{"formula": "NiTa2N2", "sg": "I4/mmm", "xc": "r2SCAN", "density ρ [g/cc]": 13.69, "decomposition energy ΔEd (compound minus competing phases) [meV atom⁻¹]": 190, "cohesive energy per atom [eV/atom]": 6.93, "N(EF) [per eV per atom]": 0.44}
{"formula": "NaAuTe", "sg": "P63/mmc, hexagonal", "case": "ISPIN = 1", "xc": "r2SCAN", "density ρ [g/cc]": 7.22, "cohesive energy per atom [eV/atom]": 2.87, "N(EF) [per eV per atom]": 0.03}